First-principles data

| formula | symmetry | system | method | result | expt. |
|---|---|---|---|---|---|
| In4V2O7 | P-3m1 | - | DFT-PBE | min. optical phonon freq. at Γ (imag. as negative) -26.22 cm-1 | - |
| cubic Au1 Ni2 Ti1 | No. 225 | - | DFT-PBE | min. optical phonon freq. at Γ (imag. as negative) 145.2 cm-1 | - |
| CsCl-type AuCd | - | ε_biax = +2.4% in the (001) plane | DFT (r2SCAN) | min. optical phonon freq. at Γ (imag. as negative) 104.7 cm-1 | - |
| hexagonal beryllium (Be) | No. 194 | - | DFT-PBEsol | min. optical phonon freq. at Γ (imag. as negative) 473.7 cm-1 | - |
| monoclinic Ge2 Ir1 Pd7 Si6 | No. 6 | - | PET-OMat-S (machine-learned potential) | min. optical phonon freq. at Γ (imag. as negative) 61.42 cm-1 | - |
| tetragonal tungstia | No. 129 | - | PET-OMat-S (machine-learned potential) | min. optical phonon freq. at Γ (imag. as negative) -25.62 cm-1 | - |
| indium monophosphide (InP) | - | ε_biax = +1.5% in the (001) plane | DFT-PBEsol | min. optical phonon freq. at Γ (imag. as negative) 290.9 cm-1 | - |
| Cu2In2S3Se | C2 | - | DFT-PBE | min. optical phonon freq. at Γ (imag. as negative) 73.03 cm-1 | - |
| NaMn4O8 | R-3m | - | PET-OMat-S (machine-learned potential) | min. optical phonon freq. at Γ (imag. as negative) -354.2 cm-1 | - |
| PtSiCSn | R3m | at 4 GPa | r2SCAN+rVV10 | min. optical phonon freq. at Γ (imag. as negative) 96.94 cm-1 | - |
| cubic silver tantalate (AgTaO₃) | No. 221 | ε_biax = -2% in the (001) plane | DFT (LDA) | min. optical phonon freq. at Γ (imag. as negative) -141.9 cm-1 | - |
| AuScZn2 | Fm-3m | - | DFT-PBEsol | min. optical phonon freq. at Γ (imag. as negative) 115.8 cm-1 | - |
| tetragonal Li2 Mg1 O4 Zr1 | No. 119 | uniaxial [001] strain of +1.6%, laterally clamped | PET-MAD-S 1.6 (machine-learned potential) | min. optical phonon freq. at Γ (imag. as negative) -108.9 cm-1 | - |
| MgZnO2 | P-4m2 | - | PET-MAD-S 1.6 (machine-learned potential) | min. optical phonon freq. at Γ (imag. as negative) 188.4 cm-1 | - |
| Nb1 S1 Se1 | - | ultrathin sheet, biaxial in-plane strain ε = +1% | DFT (r2SCAN) | min. optical phonon freq. at Γ (imag. as negative) 154.7 cm-1 | - |
| cubic perovskite sodium metatantalate | - | uniaxial [001] strain of +3%, laterally clamped | DFT-PBE | min. optical phonon freq. at Γ (imag. as negative) -197.7 cm-1 | - |
| tetragonal Ba2 Nb1 O6 Sb1 | No. 123 | - | MACE-MPA-0 (machine-learned potential) | min. optical phonon freq. at Γ (imag. as negative) -130.2 cm-1 | - |
| B1 silver monochloride | - | ε_biax = +0.8% in the (111) plane | DFT-PBEsol | min. optical phonon freq. at Γ (imag. as negative) 111.2 cm-1 | - |
| HfTiN2 | P-6m2 | - | SevenNet-0 (machine-learned potential) | min. optical phonon freq. at Γ (imag. as negative) 162.6 cm-1 | - |
| tetragonal As1 W1 | No. 109 | - | PET-MAD-S 1.6 (machine-learned potential) | min. optical phonon freq. at Γ (imag. as negative) 86.54 cm-1 | - |
| tetragonal Al2 Cu1 Ni1 | No. 123 | +1% [001] uniaxial strain | DFT (r2SCAN) | min. optical phonon freq. at Γ (imag. as negative) 155.3 cm-1 | - |
| cubic barium difluoride | No. 225 | +1.6% [111] uniaxial strain | DFT-PBE | min. optical phonon freq. at Γ (imag. as negative) 154.4 cm-1; average ε_∞ 2.326 | unstrained BaF2 (fluorite, Fm-3m): electronic permittivity 2.15 (298 K) |
| tetragonal Ge3 Sn1 | No. 115 | ε_biax = -1% in the (100) plane | GFN1-xTB (tight binding) | min. optical phonon freq. at Γ (imag. as negative) 45.23 cm-1 | - |
| Bi2 Ge1 Te4 | - | ultrathin sheet | DFT-PBEsol | min. optical phonon freq. at Γ (imag. as negative) 29.50 cm-1 | - |
| cubic Al4 Ni3 Rh1 | No. 229 | - | DFT-PBE | min. optical phonon freq. at Γ (imag. as negative) 110.1 cm-1 | - |
| tetragonal Al4 Co1 Ni1 Rh2 | No. 123 | - | PET-OMat-S (machine-learned potential) | min. optical phonon freq. at Γ (imag. as negative) 142.0 cm-1 | - |
| orthorhombic Ge1 O4 Si1 | No. 20 | - | DFT (r2SCAN) | min. optical phonon freq. at Γ (imag. as negative) 64.02 cm-1 | - |
| 1T-hafnium(IV) sulfide | - | ε_biax = +0.5% in the (0001) plane | PBE+D3(BJ) | min. optical phonon freq. at Γ (imag. as negative) 155.7 cm-1 | - |
| D019 yttrium trialuminide | - | - | DFT-PBEsol | min. optical phonon freq. at Γ (imag. as negative) 127.5 cm-1 | - |
| orthorhombic Ba1 H2 Te2 Ti1 | No. 25 | ε_biax = +2.25% in the (100) plane | DFT-PBE | min. optical phonon freq. at Γ (imag. as negative) 60.22 cm-1 | - |
| TiNbCo4Al2 | R-3m | - | PET-OMat-S (machine-learned potential) | min. optical phonon freq. at Γ (imag. as negative) 150.0 cm-1 | - |
| cubic strontium dihydride (SrH₂) | No. 225 | - | DFT-PBE | min. optical phonon freq. at Γ (imag. as negative) 595.4 cm-1; average ε_∞ 3.599; zero-frequency electronic refractive index (directional average) 1.897; birefringence (n_e − n_o) 0.000 | - |